crystal	symmetry	theory	shear modulus [GPa]	tensile modulus [GPa]
Al7 Mg1	Fm-3m, No. 225	r²SCAN	47	118